## CHCHCHC(a) → CCHCHC(a) + H(a) on the Ni(111) facet
rev-vdW-DF2 results
remark: this method missed its lab check
forward activation barrier from the adsorbed reactant: 0.52 eV

## monoclinic hafnia (space group #14), interstitial cobalt (Co_{i}), charge 0, spin 1/2, about C1 symmetry, nucleus: Co with 4 O at 1.92 to 2.16 Å and 5 Hf at 2.60 to 2.75 Å, part of the defect and with the most spin
DD-PBE0 on HSE06 geometries results
integrated spin magnetization in the atom's Voronoi volume: 1.397 electrons

## amorphous mixed oxide of indium, gallium and zinc in the atomic proportions 1:3:2, Ga atom (bonded to 4 O at 1.83 to 1.91 Å), pristine, quenched model 1
HSE06 on r²SCAN geometries results
remark: such values missed their lab check; a learned potential made the glass
⁷¹Ga quadrupolar coupling constant C_Q: -16.0 MHz

## NH2/H-terminated AlN(10-10) (one NH2 on each top-layer Al, one H on each top-layer N), adsorbed product of the step N-H* + WF6 → N-WF5* + HF, at a coverage of 1.08/nm²
r²SCAN on r²SCAN+rVV10 geometries results
remark: the product may have lower forms
adsorbate-induced vacuum level shift relative to the adsorbate-free surface: 2.23 eV

## amorphous mixed oxide of indium, gallium and zinc in the atomic proportions 1:3:6, Zn atom (neighbours O at 1.86, 1.87 and 1.92 Å; nearest metal Zn at 2.96 Å; 2.77 Å from the defect) at interstitial H (charge +1; as a hydroxyl; nearest metals Zn at 2.4 Å, Ga at 2.5 Å, Zn at 2.6 Å, Zn at 2.8 Å and Zn at 2.9 Å)
HSE06 on r²SCAN geometries results
remark: such values missed their lab check; a learned potential made the glass
zinc-67 quadrupolar coupling C_Q: 53.9 MHz
EFG asymmetry parameter η: 0.31

## melt-quenched amorphous InGaZnO4 (quench rate 270 K/ps), O atom (bonded to 1 In and 3 Zn; to 4 Zn without the defect; 2.80 Å from the defect) at interstitial H (charge -1; as a hydroxyl; nearest metals Ga at 2.5 Å, Zn at 2.6 Å, Zn at 2.7 Å, In at 2.7 Å and Zn at 2.8 Å)
LAK on r²SCAN geometries results
remark: such values missed their lab check; a learned potential made the glass; it may ionize in a larger cell; metals trap two of the electrons, and in HSE06 such forms are almost never as stable as charge +1; includes a lasting rearrangement of the glass
¹⁷O quadrupole coupling constant (C_Q): 2.77 MHz

## bare Al(100) following chlorine adsorption, 6.3 × 10¹⁴ cm⁻² Cl added, 1.27 nm^2 surface supercell
r²SCAN+rVV10 results
remark: a rebuilt layer, which a real surface needn't reach; from a provisional projection
bond-averaged Cl-Al ICOHP for added Cl atoms with Al coordination number 1: -7.24 eV
mean Cl-Al bond order (ICOBI) for added Cl bonded to 1 Al: 0.93

## gas-phase reaction [Zn(NEt2)2]2 → 2 Zn(NEt2)2
PBE0-D3(BJ) results
remark: not checked against measurements
enthalpy of dissociation at 298 K: 137.4 kJ mol⁻¹
reaction entropy at a temperature of 298 K and a pressure of 1 bar: 216 J/(mol K)

## surface reaction MoO2Cl_ads → MoO2_ads + Cl_ads on tetragonal MoSi2(110) terminated by both Mo and Si atoms
r²SCAN+rVV10//rev-vdW-DF2 results
remark: the same calculation in rev-vdW-DF2 missed its lab check; the barrier may be too low, as DFT didn't follow the whole path; the saddle is mainly another motion than the bond's breaking
forward activation barrier from the adsorbed reactant: 0.91 eV

## fourth transition state in the aqueous cleavage of the Si-N bond of Si(NH2)3-N(CH3)SiH3 (a cluster model of SiCN) by OH⁻, 3 further explicit waters, etchant at 1 mol/L, associative path; at this point: Si-N breaks and 2 H transfers
ωB97M-V/SMD//B3LYP-D4 results
Wiberg bond order (WBO) of the silicon–nitrogen bond to the leaving group: 0.31
q_IAO(central Si): 1.72 e
q_IAO(leaving N): -0.79 e

## C dangling bond back-bonded to three Si atoms near the interface of SiO2 on the polar (0001) and (000-1) faces of 4H-SiC, 0.8 Å into the 4H-SiC from interface 2, the C face, (000-1), of 4H-SiC against SiO2, total charge 0, reaction: C• + H2 → C-H + H
LC-ωPBE results
remark: one path at one site in one model; the products have a lower arrangement; the same calculation in HSE06 missed its lab check
reverse energy barrier: 0.28 eV
energy of reaction (final minus initial state): -0.08 eV

## unstrained Si0.25Ge0.75(001) with an overlayer of SiO2, O atom (bonded to 2 Si at 1.62 to 1.63 Å with an angle of 137°; 5.7 Å into the amorphous SiO2 from the interface) in a stack
PBEsol ΔSCF on HSE06 geometries results
remark: atoms' shifts narrowly missed their lab check; one small model of the interface; the alloy is an ordered stand-in
ΔBE(O 1s) vs. the amorphous SiO2 interior mean: -0.01 eV
initial-state contribution to the O 1s core-level shift relative to the mean line inside the amorphous SiO2: 0.05 eV
screening contribution to the O 1s binding energy shift relative to the average in the amorphous SiO2 interior: -0.06 eV